First-principles data

When Fe substituting for Cr (8-fold site) in Mo4Cr3 [I4/mmm] (1 in 15) is calculated with PBEsol, the density of states within about 0.4 eV of the Fermi level is 0.847 states/eV per atom, the spin polarisation near the Fermi level is 3.61 %, the net spin moment of the cell is 2.296 μB and the largest spin moment on one atom is 1.962 μB.
When a neutral Ni vacancy in Pt3Ni [P-6m2] (36-atom cell, Pt-rich) is calculated with r2SCAN (remark: doubtful: the run may have ended in a false, metastable or unconverged electronic or spin state), the formation energy is 0.79 eV.
We ran PBEsol on the point defect Ag_K in potassium copper bismuth sulfide (KCuBi₂S₄) [#4] (on 1 of 4 sublattice sites) and found that its substitution energy is 2.85 eV.
We ran r2SCAN on the neutral point defect V_Ga in tantalum gallium silicide (Ta₅GaSi₂) [#140] (periodic cell with 32 atoms) and found that its mean outward shift of the defect site's first shell of neighbours is -0.036 Å and its largest shift of a host atom is 0.067 Å.